Simulation summary

r2SCAN with HSE06 band edges predicts that interstitial Ge in MgGeP2 (I-42d) has a number of unpaired electrons per defect of charge +2 of 0.00, a number of unpaired electrons per defect of charge +1 of 1 and a number of unpaired electrons per defect of charge 0 of 0.00.
r2SCAN with HSE06 band edges gives Ge on P's site in Ca3Si8P14 (P21/c) (site 4e at 0.42 0.68 0.72, in the growth that favours it most) a formation energy E_f of the defect with charge 0 for a Fermi level at the top of the valence band of 1.62 eV and a formation energy E_f of the defect with charge -1 for a Fermi level at the top of the valence band of 1.65 eV.